Calculated properties

optPBE-vdW predicts that Ba2NiCu (R3m, #160) (remark: without LO-TO splitting) has an ω_max(Γ) of 152 cm^-1. optB88-vdW gives La2S2Se (Immm) an average electron effective mass of 0.71 m_e.